First-principles data

RuO4 adsorbed on Ru/Si-terminated CsCl-type RuSi(110) precovered with 6.2 Cl per nm², 0.97 nm² cell | rev-vdW-DF2 (remark: this method missed its lab check on clean surfaces; the surface itself rearranges; the layer rearranges into a higher form than its reference, and a lower one may exist; the search may have missed a lower arrangement of the layer) | energy of adsorption (negative = exothermic) -3.91 eV | change in adsorption energy relative to the clean surface (positive = weaker binding) 0.83 eV
SiCl4 on the Co/Si-terminated (100) surface of CoSi at an initial Cl coverage of 6.8 atoms nm⁻², slab area 1.17 × 10⁻¹⁴ cm² per cell | rev-vdW-DF2 (remark: this method missed its lab check on clean surfaces) | energy of adsorption (negative = exothermic) -0.36 eV
adsorbed HBr on the Mo–Si-terminated t-MoSi2(110) surface (t = tetragonal) | optB88-vdW//rev-vdW-DF2 (remark: the same calculation in rev-vdW-DF2 missed its lab check) | energy of adsorption (negative = exothermic) -0.61 eV
Ni(Me-amd)2 adsorbed on Ni/Si-terminated NiSi(111) precovered with 5.2 Cl per nm², 1.54 nm² cell, Me-amd: N,N'-dimethylacetamidinate | r2SCAN+rVV10//rev-vdW-DF2 (remark: the same calculation in rev-vdW-DF2 missed its lab check on clean surfaces; the layer rearranges into a higher form than its reference, and a lower one may exist; the search may have missed a lower arrangement of the layer) | energy of adsorption (negative = exothermic) -4.27 eV | change in adsorption energy relative to the clean surface (positive = weaker binding) 1.07 eV
Co(iPr-amd)2 adsorbed on Si-terminated CoSi2(111) precovered with 6.1 Co per nm², 1.49 nm² cell, iPr-amd: N,N'-diisopropylacetamidinate | RPBE//rev-vdW-DF2 (remark: the same calculation in rev-vdW-DF2 missed its lab check on clean surfaces; the program warned about an electronic state; may be bound too weakly, as this method favours another spin) | energy of adsorption (negative = exothermic) 0.19 eV
N2H4 adsorbed on Ru(0001) precovered with 3.1 Me-amd per nm², 1.59 nm² cell, Me-amd: N,N'-dimethylacetamidinate | r2SCAN+rVV10//rev-vdW-DF2 (remark: the same calculation in rev-vdW-DF2 missed its lab check on clean surfaces) | energy of adsorption (negative = exothermic) -0.88 eV
NH2 on GaN(10-10) (F on every top Ga, H on every top N, one each), coverage 1.01 × 10¹⁴ cm⁻², molecular state | HSE06-D3//r2SCAN+rVV10 (remark: not checked against measurements) | adsorption energy, defined as E(adsorbate/surface) − E(surface) − E(free adsorbate) -0.59 eV
Si2H6 adsorbed on the Si-terminated Mo3Si(110) surface precovered with 8.9 Si atoms/nm², slab area 1.35 × 10⁻¹⁴ cm² per cell | r2SCAN+rVV10//rev-vdW-DF2 (remark: the same calculation in rev-vdW-DF2 missed its lab check on clean surfaces) | energy of adsorption (negative = exothermic) -0.42 eV